HgCd3Mg2Te6 (P-4m2), Be dopant on a Mg site (Be_Mg), on 1 of 8 sublattice sites by PET-OMAD-S (machine-learned potential) -> substitutional energy 1.22 eV